We ran DFT (r2SCAN) on CuNdSi (P6_3/mmc) and found that its plasma energy (a) is 3.4 eV and its plasma energy (c) is 1.6 eV. We ran r2SCAN+rVV10 on Ba2PCl (R-3m) and found that its rms displacement at 298 K (Ba, c) is 0.114 Å, its rms displacement at 298 K (Ba, perpendicular to c) is 0.110 Å, its rms displacement at 298 K (P, c) is 0.128 Å, its rms displacement at 298 K (P, perpendicular to c) is 0.105 Å, its rms displacement at 298 K (Cl, c) is 0.132 Å and its rms displacement at 298 K (Cl, perpendicular to c) is 0.149 Å. We ran r2SCAN+U and HSE06 on Mo2CrInO8 (P-3m1) (remark: has imaginary modes) and found that its static dielectric constant is 16.8. We ran hybrid DFT (HSE06) on FeSi-type OsSi (P213) and found that its electronic permittivity is 17.1, its refractive index is 4.13, its birefringence is 0.000, its reflectance below the gap is 0.372 and its electronic polarisability is 5.42 Å³ per formula unit. We ran HSE06 with spin–orbit coupling on Ga2Te2Se (Cc) and found that its undoped conductivity over relaxation time (900 K) is 0.00013 ×10¹⁸ per Ω m s. When MoNbMnO6 (P4_2nm) is calculated with r2SCAN+U and HSE06 (remark: signs depend on the cell's orientation), the piezoelectric strain coefficient (d15) is 64.6 pC/N, the piezoelectric strain coefficient (d31) is -2.0 pC/N and the piezoelectric strain coefficient (d33) is 3.8 pC/N. When Heusler PbPd2Y (Fm-3m) is calculated with DFT (r2SCAN), the rms displacement along one axis at 298 K (Y) is 0.111 Å, the rms displacement along one axis at 298 K (Pd) is 0.168 Å and the rms displacement along one axis at 298 K (Pb) is 0.106 Å. When MgBiO3 (R-3) is calculated with DFT (r2SCAN), the strongest infrared line is 371 cm-1, the strongest infrared line's intensity is 1501 km/mol, the total infrared intensity is 4589 km/mol and the highest polar longitudinal frequency is 632 cm-1. When Co3ZnF8 (C222) is calculated with r2SCAN+U, the rms displacement at 298 K (Zn, a) is 0.122 Å, the rms displacement at 298 K (Zn, b) is 0.097 Å, the rms displacement at 298 K (Zn, c) is 0.084 Å, the rms displacement at 298 K (Co, a) is 0.107 Å, the rms displacement at 298 K (Co, b) is 0.100 Å and the rms displacement at 298 K (Co, c) is 0.084 Å. We ran r2SCAN+rVV10 on PaSc3Tl3S8 (R-3m) (remark: without LO-TO splitting) and found that its highest zone-center phonon frequency is 304 cm⁻¹. When Ag5PS4Cl2 (Amm2) is calculated with DFT (r2SCAN), the elastic constant (C11) is 73.6 GPa, the elastic constant (C12) is 40.8 GPa, the elastic constant (C13) is 40.9 GPa, the elastic constant (C22) is 84.7 GPa, the elastic constant (C23) is 43.9 GPa and the elastic constant (C33) is 51.6 GPa. We ran DFT (r2SCAN) on α-MgSO4 and found that its electron Frohlich coupling is 2.41, its electron polaron binding is 181 meV, its electron polaron mass is 0.80 m_e, its hole Frohlich coupling is 5.13, its hole polaron binding is 404 meV and its mean longitudinal polar phonon is 73 meV.